Calculated properties

Crystal  Symmetry  Functional  Density of electronic states at ε$_{F}$ [per eV per atom]
MnCo$_{5}$Ga$_{2}$  I4/mmm  DFT-r2SCAN  0.27
Ca$_{3}$Al$_{2}$Sn$_{3}$  Pnma  DFT-r2SCAN  0.056
La$_{2}$Pd$_{3}$Ga$_{2}$  Cmcm  DFT-r2SCAN  0.56
La$_{2}$Pt$_{2}$Ag$_{3}$  C2/m  DFT-r2SCAN  0.44
Rb$_{2}$MnI$_{6}$  Fm$\bar{3}$m  r²SCAN+U+rVV10  0.54
LiPdPtGa  I-4m2  DFT-r2SCAN  0.19
MgZr$_{6}$In  Pm$\bar{3}$  DFT-r2SCAN  0.43
CaLa$_{2}$Cu$_{2}$  P4/mbm  DFT-r2SCAN  1.00
ZrCu$_{4}$Ag  F$\bar{4}$3m  DFT-r2SCAN  0.61
Cr$_{6}$AlSn  R$\bar{3}$  DFT-r2SCAN  0.53
Sc$_{5}$Ir$_{4}$In  P4/mmm  DFT-r2SCAN  0.23
RuZn2Ga  P21/m  DFT-r2SCAN  0.26